With HSE, we obtain for PdS2O6F2 (palladium(II) fluorosulfate) (P-3, trigonal) a computed minimum direct band gap of 4.28 eV.
Calculations on NiPS (Pmn2_1, orthorhombic) with r²SCAN yield a wavelength of the dip in R(λ) of 640 nm and a minimum reflectance of the dip of 36 %.
With r²SCAN, we obtain for La2RuIrIn4 (Amm2, orthorhombic) a stiffness coefficient c44 of 0.2 GPa, a stiffness coefficient c55 of 48.4 GPa and a stiffness coefficient c66 of 65.6 GPa.
With r²SCAN, we obtain for ScTiBe2Si2 (P-3m1, trigonal) a σ_abs/V for a small spherical nanoparticle in water at λ = 400–700 nm of 15 μm²/μm³ and a σ_abs/V for a small spherical nanoparticle in water at λ = 700–1350 nm of 6.0 μm²/μm³.